DFT results

## Zr₃N₂S [P6₃/mmc, hexagonal]
DFT-PBEsol results
E_form: -1.85 eV atom⁻¹

## Ti₃Si₃Mo₂Ru₄ [I4/mmm, tetragonal]
rVV10 results
remark: doubtful: it includes the strain energy of another functional's geometry
E_form: -0.54 eV atom⁻¹

## Rh₂BaGe₂ [I4/mmm, tetragonal]
BEEF-vdW results
E_form: -0.74 eV atom⁻¹

## VTaO4 [F222]
N12 results
remark: not the ground state
E_form: -2.50 eV atom⁻¹

## Ag2ThBr6 [P-31m]
MACE-MPA-0+D3(BJ) (machine-learned potential) results
E_form: -1.37 eV atom⁻¹

## Sn₂ScLa₂ [Immm, orthorhombic]
r2SCAN+SOC results
E_form: -0.80 eV atom⁻¹

## TiTa₂C₃ [I4/mmm, tetragonal]
DFT-HSE06 results
remark: doubtful: it includes the strain energy of another functional's geometry
E_form: -0.87 eV atom⁻¹

## TiNbN [P31m, trigonal]
TM results
E_form: -1.22 eV atom⁻¹

## CGeSi₆ [Cm, monoclinic]
MACE-MPA-0 (machine-learned potential) results
E_form: 0.17 eV atom⁻¹

## AuLiP₂ [Cm, monoclinic]
MACE-MPA-0 (machine-learned potential) results
E_form: -0.32 eV atom⁻¹

## CuPdCa₂P₂ [P-6m2, hexagonal]
AM05 results
E_form: -0.94 eV atom⁻¹

## Pb₂TiBaO₆ [P4mm, tetragonal]
DFT-HSE06 results
E_form: -2.01 eV atom⁻¹

## Bi₃In₂Ga₃Sb₂ [C2, monoclinic]
DFT-PBEsol results
E_form: 0.00 eV atom⁻¹

## AlZr₃CN [P-3m1, trigonal]
DFT-HSE06 results
remark: doubtful: it includes the strain energy of another functional's geometry
E_form: -1.14 eV atom⁻¹

## ordered YNiGe₀.₅Si₀.₅ [P-6m2, hexagonal]
DFT-PBEsol results
E_form: -0.81 eV atom⁻¹

## ordered In₀.₂Al₀.₄Ga₀.₄P₀.₂As₀.₈ [Cm, monoclinic]
PET-OMAD-S (machine-learned potential) results
E_form: -0.34 eV atom⁻¹